First-principles data

amorphous In-Ga-Zn-O (In:Ga:Zn = 2:2:1), O atom (bonded to 1 In, 1 Ga and 1 Zn; 3.27 Å from the defect) at interstitial H (charge -1; as a hydroxyl; nearest metals Zn at 2.5 Å, In at 2.7 Å, Zn at 2.7 Å, In at 3.0 Å and Ga at 3.1 Å) by DFT (r2SCAN) (remark: such values missed their lab check; a learned potential made the glass; metals trap two of the electrons, and in HSE06 such forms are almost never as stable as charge +1) -> ¹⁷O NMR quadrupolar coupling parameter C_Q 3.01 MHz, quadrupole asymmetry parameter η 0.47
gaseous MoHF4⁻, triplet, anion of: tetrafluorohydridomolybdenum by ωB97X-D3(BJ) -> net atomic charge of molybdenum in the Hirshfeld scheme 0.61 e, net atomic charge of hydrogen in the Hirshfeld scheme -0.14 e, charge on each fluorine atom by Hirshfeld partitioning -0.37 e, unpaired spin population on molybdenum from Hirshfeld analysis 1.70, unpaired spin population on hydrogen from Hirshfeld analysis 0.02, Hirshfeld spin on each F 0.07
gaseous Ta(NtBu)(NH2), name: amido(tert-butylimido)tantalum by ωB97X-D3(BJ) -> zero-point vibrational energy 4.127 eV
anatase TiO2 supercell of 16 formula units with 1 Sc and 1 Ta substituting for Ti, lowest arrangement found, stress-free, space group Pmm2, the ideal anatase cell's axes a ≤ b, single domain at 0 K and fixed strain by DFT-LDA (remark: the same calculation in r2SCAN+rVV10 missed its lab check) -> secant permittivity along a between ±1 MV/cm 57.0, induced dipole moment per unit volume along a at 1 MV/cm 4.96 μC/cm2, energy stored per unit volume at 1 MV/cm in the a direction 2.43 J/cm³
amorphous InGaZnO4 (cooled at 3 K/ps), O atom (bonded to 1 Ga and 2 Zn at 1.88 to 2.02 Å), defect-free, quenched sample 7 by DFT (r2SCAN) (remark: such values missed their lab check; a learned potential made the glass) -> ¹⁷O NMR quadrupolar coupling parameter C_Q -4.30 MHz, quadrupole asymmetry parameter η 0.48
Y–Ga co-doped polar o-phase ZrO2 (Pca2_1) with Y on 6.25% and Ga on 6.25% of cation sites, compensated by vacancies on 3.12% of O sites, σ = 0, Zr28Y2Ga2O62 SQS (one configuration), homogeneous P reversal through Pbcm, O anions traversing the metal planes by r2SCAN+rVV10 -> volume per cation site at the transition state 33.09 Å3, calculated energy band gap (at the transition state) 3.67 eV
a-SiO2 with a surface OH coverage of 4.1 per nm², inhibitor layer of dichlorodimethylsilane (bound by SiMe2Cl2 + H* → SiC2H6Cl* + HCl), A = 1.45 nm² per cell by rev-vdW-DF2//r2SCAN+rVV10 (remark: r2SCAN+rVV10 missed its lab check on layers' densities and losses; one patch of a glass that a learned potential made; the slab has a lower form; this layer may not form) -> incremental reaction energy per molecule from 0 to 0.7 molecules per nm² -0.55 eV, incremental reaction energy per molecule from 0.7 to 1.4 molecules per nm² -0.26 eV, incremental reaction energy per molecule from 1.4 to 2.1 molecules per nm² -0.26 eV, incremental reaction energy per molecule from 2.1 to 2.8 molecules per nm² -0.05 eV, incremental reaction energy per molecule from 2.8 to 3.4 molecules per nm² 0.30 eV
gas-phase reaction MoF5(OEt) → MoF5 + OEt by a collision-limit estimate on r2SCAN-D4//PBE0-D3(BJ) (remark: not checked against measurements) -> log10(k∞,max/s⁻¹) at 200 °C -11.9, log10(k∞,max/s⁻¹) at 300 °C -6.3, log10(k∞,max/s⁻¹) at 400 °C -2.4
HfZrO4 (space group P21, no. 4), Ce at the Zr position, ordered alloy by G₀W₀@r2SCAN + r2SCAN relaxation energies (remark: less sure for a partly filled d or f shell; the host's gap may be too narrow; a doubtful quasiparticle; not converged with the cell's size; not checked against measurements) -> (0/-) acceptor level above the valence band 3.45 eV
the reaction SiCl2I2* → SiClI2* + Cl* on Ni-terminated δ-Ni2Si(100) (axes b < a < c) by harmonic transition-state theory on optB88-vdW//rev-vdW-DF2 (remark: the same calculation in rev-vdW-DF2 missed its lab check on barriers; a bond is so stretched that an adsorbate may be little more than its pieces; the saddle is mainly another motion than the bond's breaking) -> log₁₀(k_−1/s⁻¹), reverse step, per site with θ = 1 for each reacting adsorbate, T = 300 °C -2.7
gaseous GaCl, name: gallium monochloride by r2SCAN-D4//ωB97X-D3(BJ) (remark: not checked against measurements) -> adiabatic ionisation energy 9.83 eV, adiabatic electron affinity 0.32 eV, vertical detachment energy of the anion 0.44 eV
gaseous tricarbonyl(methylcyclopentadienyl)manganese (Mn(MeCp)(CO)3), C atom (bonded to O and Mn; one of 3 alike), isolated, in vacuum by r2SCAN on r2SCAN+rVV10 geometries -> ground-state QTAIM charge of C 0.91 e, Bader charge of C with the core hole (hole charge included) 0.35 e
bond scission of adsorbed CH3OH that gives CH3* and OH* on the Al-terminated (110) surface of Al3Ta by r2SCAN+rVV10//rev-vdW-DF2 (remark: the same calculation in rev-vdW-DF2 missed its lab check; a structure isn't fully relaxed; the program warned about an electronic state) -> forward activation barrier from the adsorbed reactant 0.88 eV, TS energy vs. gas-phase reactant 0.05 eV
Cd substituting for B in free-standing single-layer h-BN by r2SCAN+rVV10 (remark: the electrons may not be bound; the conduction band edge is a weakly bound state; such values missed their lab check) -> (-/2-) double acceptor level below the conduction band -0.67 eV
Sr2HfO4 (Ruddlesden-Popper), pseudomorphic (001) layer, in-plane strain εxx = εyy = 0%, P42/ncm, indexed on the ideal RP cell with b ≥ a by DFT (PBEsol) (remark: not checked against measurements) -> cell length a 4.111 Å, lattice parameter b 4.111 Å, c-axis length 12.450 Å, volume per formula unit 105.20 Å3, average bond angle at anions shared by neighboring octahedra 170.1 deg
hydrogen-passivated Si(100)-2×1 surface with one hydrogen atom on each dimer atom, etch step (*Si)2(*SiH)SiF + HF(g) → (*Si)(*SiH)SiF2 + *SiH (HF breaking the Si-Si back bond; biaxially strained by -2%), simulation cell of 1.14 nm² by transition-state theory on r2SCAN+rVV10 (remark: this method missed its lab check on barriers) -> log10 reaction rate (s⁻¹ per free site, from gas, 1 Torr, 25 °C) -15.8, log10 reaction rate (s⁻¹ per free site, from gas, 1 Torr, 250 °C) -7.7, log10 reaction rate (s⁻¹ per free site, from gas, 1 Torr, 600 °C) -3.3, base-10 logarithm of the first-order rate constant in s⁻¹ for reaction of the adsorbed reactant at 25 °C -11.9, base-10 logarithm of the first-order rate constant in s⁻¹ for reaction of the adsorbed reactant at 250 °C -1.4, base-10 logarithm of the first-order rate constant in s⁻¹ for reaction of the adsorbed reactant at 600 °C 4.2
reaction of surface-bound H2O with one bromine adatom that leaves HBr and OH adsorbed on the Mo/N-terminated (001) face of beta-phase Mo2N by r2SCAN+rVV10//rev-vdW-DF2 (remark: the same calculation in rev-vdW-DF2 missed its lab check; only an estimate, as no saddle converged; the top lies below the separated reactants or products) -> activation barrier from reactants adsorbed at infinite separation 1.46 eV
N-Si2 dangling bond near the polar Al0.25Ga0.75N/Si3N4 interfaces, 3.3 Å into the amorphous Si3N4 from interface 1, the metal face, (0001), of Al0.25Ga0.75N against Si3N4 by DFT (r2SCAN) (remark: one site in one model; one charge is only metastable; the glass itself may hold the carrier; the defect moves or rebonds away from this site; the same calculation in HSE06 missed its lab check) -> (0/-1) charge transition level above the VBM of Al0.25Ga0.75N 0.44 eV
glassy Ga2O3, O atom (bonded to 3 Ga at 1.82 to 1.91 Å) (the lower in coupling of 2 such), sample 2, generated by quenching, no defect introduced by HSE06 on r2SCAN geometries (remark: such values missed their lab check; a learned potential made the glass) -> ¹⁷O NMR quadrupolar coupling parameter C_Q 5.08 MHz
WC (space group P-6m2, no. 187), Mg at the W position, chemical potentials bounded by the elemental phases or spontaneous vacancy formation, competing compounds not considered by PBEsol on r2SCAN geometries (remark: not checked against measurements; may not be converged with the cell's size) -> Mg impurity formation energy in the W-rich limit, referenced to bulk Mg 4.22 eV, Mg impurity formation energy in the C-rich limit, referenced to bulk Mg 3.73 eV
amorphous In-Ga-Zn-O (In:Ga:Zn = 3:1:2), O atom (bonded to 3 In and 1 Zn; 2.71 Å from the defect) at an O vacancy holding one H (charge +1; as H on metal; the missing O was bonded to 2 In and 2 Zn; nearest metals Zn at 1.8 Å, In at 2.1 Å, In at 2.5 Å, Zn at 2.6 Å and In at 3.1 Å) by DFT (r2SCAN) (remark: such values missed their lab check; a learned potential made the glass) -> ¹⁷O NMR quadrupolar coupling parameter C_Q -2.38 MHz, quadrupole asymmetry parameter η 0.71
antiparallel bilayer of Bi2Se3 on InSe sliding from AbbA BaCbA to AbbA CbAcB stacking, registry given bottom first, anions in caps, strained to a shared lattice constant a by DFT-LDA (remark: not checked against measurements) -> peak interlayer shear stress (out of AbbA CbAcB stacking) 598 MPa
reaction Ni(CH2CHCH2)Cp(g) + 2 SiH3CH3(g) → NiSi2(s) + 5 C2H2(g) + 6 H2(g) by RPBE//rev-vdW-DF2 (remark: this method missed its lab check, putting depositions too far uphill) -> ΔE_elec of reaction 10.45 eV, ΔrG at 200 °C, pi = 1 bar for every gas 4.32 eV, ΔrG at 300 °C, pi = 1 bar for every gas 3.25 eV, ΔrG at 400 °C, pi = 1 bar for every gas 2.17 eV
polar orthorhombic (Pca21) Hf0.5Zr0.5O2 with Ti on 6.25% of the cation sites, (001) film at -1% biaxial strain, one quasi-random Hf15Zr15Ti2O64 cell, uniform polarization reversal with oxygen crossing the cation planes, through Pbcm by DFT-LDA (remark: the same calculation in r2SCAN+rVV10 missed its lab check; real films switch at far lower fields) -> intrinsic coercive field from the maximum slope of the switching path, forward 17.2 MV/cm, Ec (intrinsic, max. path slope, backward) 17.3 MV/cm
gaseous PH2(SiH3), name: (silyl)phosphine by binary-encounter-Bethe (BEB) theory on Hartree-Fock orbitals with an ωB97M-V threshold (remark: not checked against measurements) -> Maxwellian EII rate coefficient at kT_e = 2 eV 2.7e-16 m³/s, Maxwellian EII rate coefficient at kT_e = 3 eV 2.2e-15 m³/s, Maxwellian EII rate coefficient at kT_e = 5 eV 1.4e-14 m³/s, Maxwellian EII rate coefficient at kT_e = 10 eV 6.9e-14 m³/s
SiHF2* → SiHF* + F* on Ru/Si-terminated RuSi(110) with the CsCl structure by optB88-vdW//rev-vdW-DF2 (remark: the same calculation in rev-vdW-DF2 missed its lab check) -> forward activation barrier from the adsorbed reactant 1.10 eV
aluminum interstitial migrating along the Σ5 (310)[001] symmetric tilt boundary in a bicrystal of CsCl-type NiAl by DFT (PBEsol) (remark: not checked against measurements; a path might leave an antisite behind; may depend on the cell's width; the defect's lowest form includes an antisite, and might come apart) -> lowest activation energy for migration along the boundary minus that in the bulk 0.81 eV, migration barrier in the easiest direction minus the bulk's, plus the segregation energy -3.60 eV
4-layer MoSe2 slab with the stacking sequence AbA/BcB/CaC/BcB, stacking notation starts at the bottom, capitals mark anions by r2SCAN+rVV10 (remark: not checked against measurements) -> V_2 − V_1 (mean electrostatic potential at each layer's atoms, layers numbered from the bottom) -40.6 mV, 2D electron density gained by layer 2 from layer 1 beneath it 1.41 ×10¹² cm⁻², V_3 − V_2 (mean electrostatic potential at each layer's atoms, layers numbered from the bottom) -47.6 mV, 2D electron density gained by layer 3 from layer 2 beneath it 1.52 ×10¹² cm⁻², V_4 − V_3 (mean electrostatic potential at each layer's atoms, layers numbered from the bottom) 38.4 mV, 2D electron density gained by layer 4 from layer 3 beneath it -1.41 ×10¹² cm⁻²
amorphous oxide of In and Ga in the atomic ratio 3:1, O atom (bonded to 3 In at 2.04 to 2.12 Å), sample 3, generated by quenching, no defect introduced by HSE06 on r2SCAN geometries (remark: such values missed their lab check; a learned potential made the glass) -> ¹⁷O NMR quadrupolar coupling parameter C_Q 4.50 MHz
CF3C(O)O/Rh(111) by optB88-vdW//rev-vdW-DF2 (remark: the same calculation in rev-vdW-DF2 missed its lab check) -> energy of formation from H2O(g), CH4(g), HF(g) and H2(g) 3.51 eV
reaction Ti(NH3)CpCl2* → Ti(NH2)CpCl2* + H* on N/Ti-terminated TiN(100) by r2SCAN+rVV10//rev-vdW-DF2 (remark: this method puts whole depositions too far uphill) -> energy of reaction with all species adsorbed separately -0.80 eV
a free-standing (-111) film of 5 cation layers cut from monoclinic (P21/c) ZrO2, with 6 H2O taken up on each face per 44 Å² cell by one-shot HSE06 on r2SCAN+rVV10 orbitals and geometries (remark: not checked against measurements; some molecules are loosely bound and turn easily; sensitive to the arrangement of H; the k-mesh can miss a band edge) -> electron affinity from the bulk CBM, averaged over both surfaces 1.71 eV